Compound  Symmetry  Case  Theory  Remark  Result
cubic SnCuMg  F$\bar{4}$3m  -  r²SCAN + Boltzmann transport with electron-phonon scattering  this method missed its lab check on Hall coefficients for a constant mean free path  295 K ordinary Hall coeff. (low field, − for electrons, + for holes) 2.02 ×10⁻¹⁰ m³/C; phonon-limited Hall mobility μ$_{H}$ at 295 K 35 cm²/(V s)
hexagonal Cu$_{2}$La  P6/mmm  geometry optimized at the r²SCAN level  LAK + Boltzmann transport with a constant relaxation time  the same calculation in r2SCAN missed its lab check on Hall coefficients for a constant mean free path; the mean Hall coefficient's sign depends on the scattering that is assumed  ordinary low-field Hall coefficient R$_{H}$ for B ∥ a at 295 K (negative for electrons) -0.814 ×10⁻¹⁰ m³/C; low-field ordinary R$_{H}$ (295 K, H ∥ c) -1.21 ×10⁻¹⁰ m³/C; ordinary Hall effect (OHE) coefficient averaged over orientations at 295 K (weak field, negative for electrons) -0.945 ×10⁻¹⁰ m³/C
monoclinic Tl$_{4}$Ba  C2/m  r2SCAN-relaxed structure, b < c < a  PBEsol + Boltzmann transport with a constant mean free path  the same calculation in r2SCAN missed its lab check  ordinary Hall effect (OHE) coefficient averaged over orientations at 295 K (weak field, negative for electrons) 3.28 ×10⁻¹⁰ m³/C
hcp Sr  P63/mmc  r2SCAN structure  HSE06 + Boltzmann transport with a constant mean free path  the same calculation in r2SCAN missed its lab check  ordinary low-field Hall coefficient R$_{H}$ for B ∥ a at 295 K (negative for electrons) 7.23 ×10⁻¹⁰ m³/C; low-field ordinary R$_{H}$ (295 K, H ∥ c) 21.0 ×10⁻¹⁰ m³/C; ordinary Hall effect (OHE) coefficient averaged over orientations at 295 K (weak field, negative for electrons) 11.8 ×10⁻¹⁰ m³/C
tetragonal Zn$_{2}$CaSi$_{2}$  I4/mmm  geometry optimized at the r²SCAN level  HSE06 + Boltzmann transport with a constant relaxation time  the same calculation in r2SCAN missed its lab check on Hall coefficients for a constant mean free path; a component's sign depends on the scattering that is assumed  ordinary low-field Hall coefficient R$_{H}$ for B ∥ a at 295 K (negative for electrons) 6.62 ×10⁻¹⁰ m³/C; low-field ordinary R$_{H}$ (295 K, H ∥ c) 1.00 ×10⁻¹⁰ m³/C; ordinary Hall effect (OHE) coefficient averaged over orientations at 295 K (weak field, negative for electrons) 4.75 ×10⁻¹⁰ m³/C
tetragonal CdPd$_{5}$P  P4/mmm  geometry optimized at the r²SCAN level  HSE06 + Boltzmann transport with a constant mean free path  the same calculation in r2SCAN missed its lab check; the mean Hall coefficient's sign depends on the scattering that is assumed  ordinary low-field Hall coefficient R$_{H}$ for B ∥ a at 295 K (negative for electrons) 3.88 ×10⁻¹⁰ m³/C; low-field ordinary R$_{H}$ (295 K, H ∥ c) -0.365 ×10⁻¹⁰ m³/C; ordinary Hall effect (OHE) coefficient averaged over orientations at 295 K (weak field, negative for electrons) 2.47 ×10⁻¹⁰ m³/C
orthorhombic NiTa$_{2}$Se$_{5}$  Cmcm  r2SCAN-optimized geometry with lattice parameters a < b < c  LAK + Boltzmann transport with a constant mean free path  the same calculation in r2SCAN missed its lab check; without dispersion, so weakly bound layers or chains may lie too far apart; the mean Hall coefficient's sign depends on the scattering that is assumed; so anisotropic that a polycrystal's value can lie far from the mean  ordinary low-field Hall coefficient R$_{H}$ for B ∥ a at 295 K (negative for electrons) -25.0 ×10⁻¹⁰ m³/C; weak-field ordinary Hall coefficient at 295 K with the magnetic field along the b axis 96.7 ×10⁻¹⁰ m³/C; low-field ordinary R$_{H}$ (295 K, H ∥ c) -143 ×10⁻¹⁰ m³/C; ordinary Hall effect (OHE) coefficient averaged over orientations at 295 K (weak field, negative for electrons) -23.9 ×10⁻¹⁰ m³/C
tetragonal Ga$_{5}$Ni  I4/mcm  geometry optimized at the r²SCAN level  PBEsol + Boltzmann transport with a constant relaxation time  the same calculation in r2SCAN missed its lab check on Hall coefficients for a constant mean free path; the mean Hall coefficient's sign depends on the scattering that is assumed; so anisotropic that a polycrystal's value can lie far from the mean  ordinary low-field Hall coefficient R$_{H}$ for B ∥ a at 295 K (negative for electrons) 3.44 ×10⁻¹⁰ m³/C; low-field ordinary R$_{H}$ (295 K, H ∥ c) 3.66 ×10⁻¹⁰ m³/C; ordinary Hall effect (OHE) coefficient averaged over orientations at 295 K (weak field, negative for electrons) 3.51 ×10⁻¹⁰ m³/C
ScOs2  P63/mmc  r2SCAN structure  LAK + Boltzmann transport with a constant mean free path  the same calculation in r2SCAN missed its lab check; a component's sign depends on the scattering that is assumed; so anisotropic that a polycrystal's value can lie far from the mean  ordinary low-field Hall coefficient R$_{H}$ for B ∥ a at 295 K (negative for electrons) 1.06 ×10⁻¹⁰ m³/C; low-field ordinary R$_{H}$ (295 K, H ∥ c) 2.87 ×10⁻¹⁰ m³/C; ordinary Hall effect (OHE) coefficient averaged over orientations at 295 K (weak field, negative for electrons) 1.66 ×10⁻¹⁰ m³/C
SrRh6As4  P-6m2  r2SCAN structure  r²SCAN + Boltzmann transport with a constant mean free path  this method missed its lab check; a component's sign depends on the scattering that is assumed; the bands' parts of the mean Hall coefficient nearly cancel, so unequal scattering could change even its sign  ordinary low-field Hall coefficient R$_{H}$ for B ∥ a at 295 K (negative for electrons) -1.31 ×10⁻¹⁰ m³/C; low-field ordinary R$_{H}$ (295 K, H ∥ c) -0.176 ×10⁻¹⁰ m³/C; ordinary Hall effect (OHE) coefficient averaged over orientations at 295 K (weak field, negative for electrons) -0.935 ×10⁻¹⁰ m³/C
RhZn  Pm-3m  r2SCAN structure  HSE06 + Boltzmann transport with a constant mean free path  the same calculation in r2SCAN missed its lab check  295 K ordinary Hall coeff. (low field, − for electrons, + for holes) 1.35 ×10⁻¹⁰ m³/C
hexagonal Zr$_{5}$Sb$_{3}$Se  P6$_{3}$/mcm  geometry optimized at the r²SCAN level  HSE06 + Boltzmann transport with a constant relaxation time  the same calculation in r2SCAN missed its lab check on Hall coefficients for a constant mean free path  ordinary low-field Hall coefficient R$_{H}$ for B ∥ a at 295 K (negative for electrons) -1.24 ×10⁻¹⁰ m³/C; low-field ordinary R$_{H}$ (295 K, H ∥ c) 12.0 ×10⁻¹⁰ m³/C; ordinary Hall effect (OHE) coefficient averaged over orientations at 295 K (weak field, negative for electrons) 3.16 ×10⁻¹⁰ m³/C